First-principles data

Q: What does rev-vdW-DF2//r2SCAN+rVV10 give for the reaction O-Si(OEt)3* + H2O + H2O → O-Si(OH)(OEt)2* + EtOH + H2O (co-reactant's ligand exchange; following O-H* + Si(OEt)4 → O-Si(OEt)3* + EtOH; the grafted Si is bonded to one O of the surface) on α-cristobalite SiO<sub>2</sub>(101) with 4.9 Q3 silanols (single Si-OH) per nm² (1.63 nm² surface cell) (remark: not checked against measurements)?
A: The binding energy of both co-adsorbed molecules before reaction, negative if bound is -1.16 eV, the energy change on going from the separated reactants to the separated products is 0.20 eV, the E(separated products, best site found) − E(separated reactants) is 0.13 eV, the reaction energy to the adsorbed product state, referenced to the separated reactants, before desorption is -0.33 eV and the energy cost of releasing both volatile products from the surface into the gas phase is 0.54 eV.